First-principles data

Bi4Pt2Rh(001) surface (C2/m), thickness t = 12.1 Å by vdW-DF2 → computed band gap 0.00 eV
NiPtFe2 (I4/mmm) by r2SCAN+rVV10 → computed band gap 0.00 eV
Mo3TaTi2, (110) surface slab, roughly 9 angstroms thick by vdW-DF2 → computed band gap 0.00 eV
LaNiBi (F-43m), (110) surface, 4.7 Å film by HSE06 hybrid DFT → computed band gap 1.02 eV
RhCrTi2(110) surface (P4/mmm), thickness t = 4.2 Å by HSE12 → computed band gap 0.00 eV
TiAgScSeS3 (C2/m) by r2SCAN meta-GGA → computed band gap 0.00 eV
Cu2Ni3Co(110) surface (P4mm), thickness t = 5.2 Å by r2SCAN+rVV10 → computed band gap 0.00 eV
Cr2TiTeS5 (Cm) by HSE06 hybrid DFT → computed band gap 0.00 eV
Pd2PtGe4 (R-3m) by optB88-vdW → computed band gap 0.00 eV
HgCs4P2(11-20) surface (R-3m), thickness t = 15.3 Å by HSE06 hybrid DFT → computed band gap 0.92 eV
W2VSi6(110) surface (I4/mmm), thickness t = 6.7 Å by HSE06 hybrid DFT → computed band gap 0.00 eV
Sb6S2Se2Te5 (C2/m), freestanding sheet, number of layers: 1 by HSE06+D3(BJ) → computed band gap 1.00 eV
RhCs4O4(100) surface (I4/m), thickness t = 12.9 Å by sX-LDA (remark: not the ground state) → computed band gap 1.25 eV
CuNiTe(110) surface (F-43m), thickness t = 6.1 Å by PBEsol+DMFT → computed band gap 0.00 eV
YB2C(010) surface (Pbam), thickness t = 3.4 Å by HSE06 hybrid DFT → computed band gap 0.00 eV
AuSrAs (P-6m2) by WC → computed band gap 0.00 eV
Fe4PdNi7 (P-1), (001) surface, 12.3 Å film by r2SCAN meta-GGA → computed band gap 0.00 eV
Pb2CaBr6 (C2/m), freestanding sheet, 2 monolayers by DFT-LDA → computed band gap 3.04 eV
HfVS2Se2 (Cm), sheet, 1 layer by HSE06+D3(BJ) → computed band gap 0.00 eV
Pb5SSe2Te2(100) surface (Immm), thickness t = 8.8 Å by WC → computed band gap 0.71 eV
ZnBa2NAs (P21/m) by PBEsol+D3(BJ) → computed band gap 0.65 eV
InSc2Y3N6 (Pmm2) by EV93 → computed band gap 0.76 eV
ScHfN2 (R-3m), (11-20) surface, 4.8 Å film by HSE12s → computed band gap 0.00 eV
LaBaNO(11-20) surface (R3m), thickness t = 11.3 Å by HSE06 hybrid DFT → computed band gap 1.56 eV